First-principles data

With DFT-r2SCAN, we obtain for caesium chlorochromate [Pnma, orthorhombic] a density of 3.41 g/cm³, an energy above competing phases of -5 meV/atom and a cohesive energy of 4.24 eV/atom.
Calculations on beryllium carbonate [Pma2, orthorhombic] with DFT-r2SCAN yield a density of 2.25 g/cm³, an energy above competing phases of 7 meV/atom and a cohesive energy of 6.04 eV/atom.
Calculations on Li2CaMgF6 [P21, monoclinic] with DFT-r2SCAN yield a shear modulus of 32 GPa and a Young's modulus of 84 GPa.
Calculations on SmCd2 [Fd-3m, cubic] with DFT-PBE yield a density of 8.27 g/cm³, an energy above competing phases of 50 meV/atom and a states at Fermi level of 0.87 per eV per atom.
With HSE06+D3, we obtain for HfSnSe2S [Pmn21, orthorhombic] a volume of 24.4 Å³/atom.
With r2SCAN+rVV10, we obtain for lanthanum rhodium oxide [Pnma, orthorhombic] a formation energy of -2.45 eV/atom.
With DFT-HSE06, we obtain for CaN [R-3m, rhombohedral] a volume of 15.7 Å³/atom.
Calculations on Cr2MnFe2B2 [Amm2, orthorhombic] with DFT-r2SCAN yield a formation energy of -0.20 eV/atom.